Crystal & Space group & System & Theory & Remark & Formation energy [eV] \\
\hline
manganese phosphide Mn7P4 & P-6m2 & neutral V_Mn center (11-fold site), supercell of 33 atoms, under phosphorus-rich conditions & DFT-r2SCAN & doubtful & 0.8 \\